Calculated properties

r²SCAN+SOC predicts that the (10-10) surface of Sc3Pt3CuGe2 [P-62m] (5.7 Å film) has an average DOS within approximately ±0.2 eV of the Fermi level of 0.649 states/eV per atom.
vdW-DF-C09 gives the (001) surface plane of chromium cobalt phosphide CrCoP [Pnma, No. 62] (t$_{film}$ = 6.6 Å) (remark: doubtful: it includes the strain energy of another functional's geometry) a surface energy γ of 2.88 J m⁻².
rVV10 gives the (100) surface plane of Ti-Ta-W-Mo compound Ti$_{2}$TaW$_{2}$Mo$_{4}$ [C2/m, No. 12] (t$_{film}$ = 19.1 Å) an average DOS within approximately ±0.2 eV of the Fermi level of 0.855 states/eV per atom.
GGA-PBEsol predicts that copper germanide [I4/mmm, No. 139] has a formation energy per atom of -0.01 eV per atom.
OFR2 predicts that KBi$_{2}$SbO$_{6}$ [R3, No. 146] has a calculated widest DOS gap near the Fermi level E$_{F}$ of 2.741 eV and a calculated highest occupied to lowest unoccupied eigenvalue gap of 2.741 eV.
PET-OMat-S (machine-learned potential) gives the manganese iron germanide Mn$_{2}$FeGe$_{3}$ [Cmmm, No. 65] an average volume per atom of 14.9 Å^3/atom.
GGA-PBEsol predicts that aluminum-site beryllium (Be$_{\mathrm{Al}}$) (site 1 of 2) in indium gallium aluminum arsenide In$_{3}$Ga$_{3}$Al$_{2}$As$_{8}$ [Cm, No. 8] (1 out of 6) has an energy of substitution of 1.15 eV.
GGA-PBEsol predicts that the Ta-W-Cr compound Ta$_{3}$WCr$_{8}$ [P3m1, No. 156] has an average DOS within approximately ±0.4 eV of the Fermi level of 1.132 states/eV per atom.
r²SCAN gives Ir$_{4}$Bi$_{3}$AsS$_{4}$ [R3, No. 146] a polycrystalline transverse sound velocity of 2.705 km/s and an elastic-constant Debye temperature T$_{D}$ of 335.3 K.
HSE predicts that polonium-site iodine (I$_{\mathrm{Po}}$) in Rb$_{3}$PoH [R$\bar{3}$m, No. 166] (1 out of 7) (remark: doubtful: differences from other cells or methods may come from unequal k-meshes, smearings or other settings) has a calculated widest DOS gap near the Fermi level E$_{F}$ of 2.635 eV.
AM05 gives Fe substituting for Ti in TiCu2Al [Fm-3m] (1 in 8) an average DOS within approximately ±0.4 eV of the Fermi level of 0.497 states/eV per atom, a spin polarization near the Fermi level of -6.90 %, a net magnetic moment of the simulation cell (spin only) of 4.172 Bohr magnetons and a largest local magnetic moment (spin contribution) of 2.777 Bohr magnetons.
N12 predicts that a neutral Hf vacancy (site 2 of 2) in Hf4Zr3N7 [C2/m] (42-atom cell, from the pure elements) (remark: doubtful: it includes the strain energy of another functional's geometry) has an E$_{f}$ of 3.48 eV.